{"formula": "lithium aluminium oxide", "sg": "P4₁2₁2, no. 92", "xc": "PBE", "calculated band gap [eV]": 4.63}